YIr2GaSi [P4/nmm], Sc substituting for Y, 1 in 8 by vdW-DF => density of states within about 0.4 eV of the Fermi level 0.443 states/eV per atom
trigonal Al$_3$AuY$_3$Si$_2$ [P31m], neutral antisite Au on the Y sublattice ($\mathrm{Au_{Y}}$), 54-atom host supercell by DFT-HSE06 => density of states within about 0.4 eV of the Fermi level 0.370 states/eV per atom
tetragonal CdSiAs$_2$ [P-4m2], Al-for-Si substitution ($\mathrm{Al_{Si}}$), site fraction 1/8 by r²SCAN+D4 => density of states within about 0.4 eV of the Fermi level 0.243 states/eV per atom
B8 AlP, Fe-for-Al substitution ($\mathrm{Fe_{Al}}$), site fraction 1/18 by DFT-PBEsol => density of states within about 0.4 eV of the Fermi level 0.271 states/eV per atom, spin polarisation near the Fermi level -16.27 %, net spin moment of the cell 0.797 μB, largest spin moment on one atom 0.671 μB
rhombohedral Sc$_2$PBi [R3m], neutral vacancy on the Sc sublattice ($\mathrm{V_{Sc}}$) (site 1 of 2), 28-atom host supercell by DFT-r2SCAN => density of states within about 0.4 eV of the Fermi level 0.575 states/eV per atom
Zr4BN3 [Pm-3m], neutral N vacancy, 32-atom cell by DFT-PBEsol => density of states within about 0.4 eV of the Fermi level 0.297 states/eV per atom
AlB2-type HfB$_2$ [P6/mmm] by DFT-PBEsol => density of states within about 0.4 eV of the Fermi level 0.092 states/eV per atom
trigonal PtLaMg [P31m], neutral vacancy on the Mg sublattice ($\mathrm{V_{Mg}}$), 27-atom host supercell by HSE12s => density of states within about 0.4 eV of the Fermi level 0.620 states/eV per atom
Zr2TiPtSi4 [Pm], neutral Zr-on-Ti antisite, 32-atom cell by DFT-PBEsol => density of states within about 0.4 eV of the Fermi level 0.502 states/eV per atom
tetragonal Sn$_4$PdPt [P4/mmm], Au-for-Pt substitution ($\mathrm{Au_{Pt}}$), site fraction 1/4 by OFR2 => density of states within about 0.4 eV of the Fermi level 0.394 states/eV per atom
tetragonal PdPtHf$_4$ [P4/mmm] by DFT-PBEsol => density of states within about 0.4 eV of the Fermi level 0.593 states/eV per atom
tetragonal Sc$_2$SbTe [P4/mmm], P-for-Te substitution ($\mathrm{P_{Te}}$), site fraction 1/8 by DFT-HSE06 => density of states within about 0.4 eV of the Fermi level 0.339 states/eV per atom
monoclinic Ga$_4$CoCa [P2$_1$/m], Ir-for-Co substitution ($\mathrm{Ir_{Co}}$), site fraction 1/4 by DFT-r2SCAN => density of states within about 0.4 eV of the Fermi level 0.468 states/eV per atom
monoclinic ScYLa$_2$ [Cm], neutral vacancy on the Sc sublattice ($\mathrm{V_{Sc}}$), 36-atom host supercell by DFT-PBEsol => density of states within about 0.4 eV of the Fermi level 1.518 states/eV per atom
monoclinic Ga$_2$Cu$_4$LaCa$_2$ [C2/m], neutral vacancy on the Cu sublattice ($\mathrm{V_{Cu}}$) (10-fold site), 27-atom host supercell by DFT-PBEsol => density of states within about 0.4 eV of the Fermi level 0.614 states/eV per atom
rhombohedral BiPd$_2$Sr [R-3m], Mg-for-Bi substitution ($\mathrm{Mg_{Bi}}$), site fraction 1/8 by DFT-r2SCAN (remark: doubtful) => density of states within about 0.4 eV of the Fermi level 0.423 states/eV per atom